We ran HSE06 on r2SCAN geometries on an O atom (bonded to 3 Ga at 1.86 to 2.02 Å) in amorphous gallium-zinc oxide (5:1 Ga:Zn) (defect-free, quenched sample 7) (remark: such values missed their lab check; a learned potential made the glass) and found that its electric quadrupole coupling constant C_Q of the O-17 nucleus is 6.43 MHz.

When an O atom (bonded to 2 In and 1 Ga; 2.42 Å from the defect) at interstitial H (charge +1; as a hydroxyl; nearest metals Ga at 2.5 Å, In at 2.6 Å, In at 2.6 Å, In at 2.8 Å and Zn at 3.2 Å) in amorphous In-Ga-Zn-O (In:Ga:Zn = 2:3:1) is calculated with r²SCAN (remark: such values missed their lab check; a learned potential made the glass; includes a lasting rearrangement of the glass), the electric quadrupole coupling constant C_Q of the O-17 nucleus is 4.49 MHz and the quadrupole asymmetry parameter η is 0.16.